Computed values

formula	space group	functional	V/N [Å³/atom]
TaNS	Pmmn	DFT-r2SCAN	18.0
H2MoP2Ti2	R-3m	DFT-r2SCAN	11.5